Simulation summary

[r2SCAN] monoclinic Ni7Pt5Fe2Mn2 [P2]: D(E) averaged from about 0.4 eV below to about 0.4 eV above EF = 0.541 states/eV per atom, spin polarisation of the electronic states near the Fermi level = -37.01 %, maximum site-projected spin moment = 3.814 Bohr magnetons, Fe4Pt5Ni7–Mn4Pt5Ni7 mixing energy (Cmm2 endmembers as reference) = -10.09 meV/atom
[PBEsol] LiLaSnP2 [Pmmm], Hf substituting for La, 16.7% Hf: D(E) averaged from about 0.4 eV below to about 0.4 eV above EF = 0.324 states/eV per atom
[PBEsol] AlB2-type HfB2 [P6/mmm], Ga substituting for B, 1 in 16: D(E) averaged from about 0.4 eV below to about 0.4 eV above EF = 0.093 states/eV per atom
[GFN1-xTB (tight binding)] monoclinic ordered Ge0.5Si1.5C3 [Cm], Ga-for-Si substitution (Ga_Si) (site 3 of 3), with 8.33% gallium: D(E) averaged from about 0.4 eV below to about 0.4 eV above EF = 0.193 states/eV per atom
[PBE] monoclinic PbSnSi3CGe4 [Cm]: D(E) averaged from about 0.4 eV below to about 0.4 eV above EF = 0.189 states/eV per atom
[PBEsol] tetragonal Ru6NbTi5 [I4/mmm] (remark: doubtful): D(E) averaged from about 0.4 eV below to about 0.4 eV above EF = 0.533 states/eV per atom
[AM05] trigonal ordered Sn0.25Ge0.75 [P3m1], P-for-Sn substitution (P_Sn) (next to 1 Ge and 3 Sn), with 16.7% phosphorus: D(E) averaged from about 0.4 eV below to about 0.4 eV above EF = 0.188 states/eV per atom
[revPBE] V2B3 [Cmcm], C substituting for B (site 3 of 3), 16.7% C: D(E) averaged from about 0.4 eV below to about 0.4 eV above EF = 0.474 states/eV per atom
[r2SCAN] rhombohedral NbHfCN [R3m], neutral antisite Nb on the Hf sublattice (Nb_Hf), supercell of 28 atoms: D(E) averaged from about 0.4 eV below to about 0.4 eV above EF = 0.310 states/eV per atom
[PBE] rhombohedral AlGa4As2Sb3 [R3m], neutral vacant As site (Va_As) (next to 4 Ga), supercell of 30 atoms (remark: doubtful): D(E) averaged from about 0.4 eV below to about 0.4 eV above EF = 0.167 states/eV per atom
[RPBE] tetragonal ordered Al0.5Ga0.5As [P4/mmm]: D(E) averaged from about 0.4 eV below to about 0.4 eV above EF = 0.474 states/eV per atom
[PBE+D3(BJ)] orthorhombic InAuAg2 [F222]: D(E) averaged from about 0.4 eV below to about 0.4 eV above EF = 0.287 states/eV per atom
[PW91] PdCoIr2Si8 [Cmmm], Fe substituting for Ir, 1 in 4: D(E) averaged from about 0.4 eV below to about 0.4 eV above EF = 0.326 states/eV per atom
[revPBE] hexagonal Co3Ti3SiGe2 [P-6]: D(E) averaged from about 0.4 eV below to about 0.4 eV above EF = 0.756 states/eV per atom, spin polarisation of the electronic states near the Fermi level = 4.57 %, maximum site-projected spin moment = 0.235 Bohr magnetons
[r2SCAN] hexagonal MoNb2TiN4 [P-6m2]: D(E) averaged from about 0.4 eV below to about 0.4 eV above EF = 0.445 states/eV per atom
[rev-vdW-DF2] trigonal In3NAs2 [P3m1]: D(E) averaged from about 0.4 eV below to about 0.4 eV above EF = 0.136 states/eV per atom
[PW91] ZrTiN2 [P4/mmm]: D(E) averaged from about 0.4 eV below to about 0.4 eV above EF = 0.396 states/eV per atom
[r2SCAN+rVV10] tetragonal CuS [P4_2/mmc], Al-for-Cu substitution (Al_Cu), 1 out of 16: D(E) averaged from about 0.4 eV below to about 0.4 eV above EF = 0.383 states/eV per atom
[r2SCAN] orthorhombic Sn2Li7 [Cmmm], In-for-Sn substitution (In_Sn) (next to 14 Li), 1 out of 8: D(E) averaged from about 0.4 eV below to about 0.4 eV above EF = 0.188 states/eV per atom
[revTPSS] cubic TlLi3Te3 [Pm-3m], Hg-for-Tl substitution (Hg_Tl), 1 out of 4 (remark: doubtful: the average over energy may be far from the value at the Fermi level itself, and can even change the other way): D(E) averaged from about 0.4 eV below to about 0.4 eV above EF = 0.363 states/eV per atom
[r2SCAN] ZrTa5C6 [P-3m1]: D(E) averaged from about 0.4 eV below to about 0.4 eV above EF = 0.287 states/eV per atom
[PBEsol] orthorhombic Al6Co2RhRu3 [Cmmm]: D(E) averaged from about 0.4 eV below to about 0.4 eV above EF = 0.634 states/eV per atom
[r2SCAN] TiWAl4 [Amm2], neutral Ti vacancy, 36-atom cell: D(E) averaged from about 0.4 eV below to about 0.4 eV above EF = 0.515 states/eV per atom
[PBEsol] orthorhombic Al12CoRu [Amm2]: D(E) averaged from about 0.4 eV below to about 0.4 eV above EF = 0.355 states/eV per atom